compound, space group, case, theory, remark, result
reaction Mo(PF3)6(g) + 2/3 O3(g) → Mo(s) + 2 POF3(g) + 4 PF3(g), -, -, r2SCAN+rVV10//rev-vdW-DF2, "this method missed its lab check, putting depositions too far uphill", "electronic energy change of the reaction, ΔE -3.09 eV; Gibbs free energy change at 200 °C for gaseous reactants and products each at 1 bar -6.75 eV; Gibbs free energy change at 300 °C for gaseous reactants and products each at 1 bar -7.45 eV; Gibbs free energy change at 400 °C for gaseous reactants and products each at 1 bar -8.13 eV"
"vacancy-compensated Ho-doped Pca2₁ ZrO2, Ho on 12.5% of cation sites and vacancies on 3.12% of O sites", -, "0 GPa, Zr28Ho4O62 quasirandom supercell, single configuration, single domain, 1-axis on the long axis, 3-axis on the polarization vector as defined from cubic fluorite", r²SCAN, not checked against measurements; a more distorted form of the stress-free polar phase is lower, elastic stiffness C44 70 GPa; elastic stiffness C55 65 GPa; elastic stiffness C66 97 GPa
"(Zn, Ta) co-doped SrHfO3 perovskite (1 Zn and 2 Ta on Hf sites per 8 f.u.)", -, "most stable configuration found, fully relaxed, P-1 symmetry, pseudocubic a ≤ b ≤ c", r2SCAN+rVV10, not checked against measurements, "lattice constant a 4.035 Å; lattice parameter b 4.049 Å; c 4.055 Å; cell volume per formula unit 66.25 Å³; average cation–anion–cation bond angle between linked octahedra 159.4 degrees; largest deviation of α, β or γ from 90° 0.1 degrees"
surface reaction NiCl2_ad → NiCl_ad + Cl_ad on Si-terminated NiSi2(111) in the presence of 7.8 coadsorbed H per nm², -, lateral cell area: 1.15 nm², rev-vdW-DF2, "this method missed its lab check on clean surfaces' barriers; the layer rearranges into a higher form than its reference, and a lower one may exist", "ETS relative to the gas-phase reactant -2.07 eV; TS energy shift, covered minus clean surface, gas-referenced 1.05 eV"
amorphous indium zinc oxide with an atomic In:Zn ratio of 5:1, -, "H atom (neighbours Zn at 1.69 Å (which has 3 O), In at 1.98 Å (5 O); nearest O at 2.57 and 2.60 Å) at interstitial H (charge -1; as H on metal; nearest metals Zn at 1.7 Å, In at 2.0 Å, Zn at 2.5 Å, Zn at 3.2 Å and In at 3.3 Å)", LAK on r2SCAN geometries, "such values missed their lab check, which had only other elements; a learned potential made the glass; usually not the lowest form at this charge", electric quadrupole coupling constant C_Q of the ²H nucleus 0.038 MHz; η (EFG) 0.86
"initially bare amorphous HfO2, then with 10.0 HF per nm² added", -, "recoil ejection of H from the surface, outward normal impulse on the hydrogen atom, bound to 1 surface fluorine atom and recessed 2.12 Å from the highest atom, 1.19 nm² simulation cell at 0 K", HSE06 on r2SCAN geometries, not checked against measurements; a learned potential made the glass, vertical dissociation energy for removing a neutral hydrogen atom at fixed geometry 6.44 eV
aqueous Mo-O scission with HF2⁻ as the etching species (MoO2(OH)-OMoO2OH cluster for MoO3), -, "1 further explicit water, 1 mol/L etchant, metal-first pathway (the new group binds the metal first)", PBE0-D3(BJ)/SMD//B3LYP-D4, "this method missed its lab check; the metal has fewer neighbors than in many solids, so may react far more easily than its film; the metal may hold too few waters; with so few waters the barrier may be far off; ωB97M-V's barriers on metals are below measured ones; forms with a further bridge, which can be much lower, were left out", "ΔG‡ at 25 °C (maximum rise in G from the reactants or any prior minimum) 26.5 kJ mol⁻¹; log₁₀(k_TST/s⁻¹) per bond (25 °C, [etchant] = 1 M) 8.2"
pristine GaN(10-10), -, "ordered monolayer of the thiol C11H25NS (R-SH → RS* + H*, R = 11-aminoundecyl, H* on a surface anion)", rev-vdW-DF2, this kind of calculation missed its lab check, "grafting density σ with minimum energy per molecule (σ = 2.43, 3.04 or 4.06) 4.06 molecules/nm²"
amorphous gallium zinc oxide with an atomic Ga:Zn ratio of 1:2, -, "O atom (neighbours Zn at 1.95 Å (which has 3 O), Zn at 1.99 Å (4 O), Ga at 2.06 Å (5 O), Zn at 2.11 Å (5 O); 2.63 Å from the defect) at an O vacancy (charge +2; the missing O was bonded to 4 Zn; nearest metals Zn at 2.2 Å, Zn at 2.6 Å, Zn at 2.8 Å, Ga at 3.1 Å and Zn at 3.3 Å)", r2SCAN with a full core hole, such values missed their lab check; a learned potential made the glass; includes a lasting rearrangement of the glass, O K-edge XAS onset shift vs. the same atom in the defect-free structure -0.28 eV; change in oxygen K-edge X-ray absorption centroid energy from that of the same atom without the defect -0.23 eV
"near-interfacial V_O defect with one F atom added, a-ZrO2 on a-SiO2", -, 1.2 Å into the a-ZrO2 from interface 1, r²SCAN, one site in one model; the defect moves or rebonds away from this site; a lower structure may be missing; includes a wider rearrangement of the stack; its depth differs with its charge; not checked against measurements, "energy of reaction for passivation, atoms referenced to F2 molecules, Fermi energy at midgap of a-ZrO2 (negative = exothermic) -4.17 eV; E_reaction (passivation by HF, −1/2 H2) at EF = E_midgap of a-ZrO2, negative for exothermic -1.35 eV"
aqueous-phase acid hydrolysis by H3O⁺ of the Si–O linkage in tin silicate modeled as the cluster SiF3-OSn(OH)3, -, "with 3 extra explicit water molecules and 1 M etchant, via an associative route", r2SCAN-D4/SMD//B3LYP-D4, "this method missed its lab check; a structure keeps a stray imaginary mode; the metal has fewer neighbors than in many solids, so may react far more easily than its film; the metal may hold too few waters; forms with a further bridge, which can be much lower, were left out", "ΔG‡ at 25 °C (maximum rise in G from the reactants or any prior minimum) 33.3 kJ mol⁻¹; log₁₀(k_TST/s⁻¹) per bond (25 °C, [etchant] = 1 M) 7.0"
vacant Si site near the interface of an amorphous SiO2 overlayer on amorphous InGaZnO4, -, 1.8 Å into the a-SiO2 from interface 1, HSE, one site in one model; a metastable level; includes a wider rearrangement of the stack; an unsure charge correction; this method missed its lab check, (-1/-2) charge transition level above the a-InGaZnO4 VBM 1.55 eV
Pca2₁ ZrO2 with Mg on 6.25% and Mo on 6.25% of the cation sites, -, "no applied stress, one quasirandom Zr28Mg2Mo2O64 supercell, lowest-energy route found for polarity inversion of 32 f.u., path unconstrained", GGA-PBEsol, not checked against measurements; the saddle is unconfirmed, polarization switching barrier 19.2 meV per formula unit
α-aluminium oxide, "R-3c, no. 167", "aluminum-site yttrium next to aluminum-site gallium, most stable geometry for each charge state", DD-r2SCAN, not checked against measurements, "ΔV_rel (q = -2, EF = EV) 29.5 Å³; charge-state -2 relaxation volume, Fermi level pinned to the conduction band edge 13.4 Å³; strain derivative of the defect formation energy, dE_f/dε, for biaxial tension in the (001) plane, q = -2, EF at the VBM -1062 meV/%; strain derivative of the defect formation energy under uniaxial tension along [100], charge state -2, Fermi level at the VBM -375 meV/%"
"bare C(100) (2×1) diamond surface with symmetric, unbuckled dimers", -, "etch step CHF3(g) → CF2 (near the surface, with no covalent bond to it) + F (on 1 C) + H (on 1 C) (CHF3 breaking its C-F bond), 1.01 nm² slab model", r2SCAN+rVV10, r2SCAN+rVV10's magnetism here may be an artefact, ZPE(adsorbed reactant state) − ZPE(separated reactants) 0.03 eV; ΔE_ZPE for forming the product from the separated reactants -0.04 eV
the second transition state in the aqueous cleavage of the Si-Si bond of Si(SiH3)2(OH)-SiH3 (a cluster model of silicon) by OH⁻, -, "6 further explicit waters, etchant at 1 mol/L, associative path; at this point: Si-Si breaks", ωB97M-V/SMD//B3LYP-D4, -, Wiberg bond order (WBO) of the silicon–silicon bond to the leaving group 0.09; IAO-derived charge of the silicon center 1.02 e; leaving-silicon IAO charge -0.28 e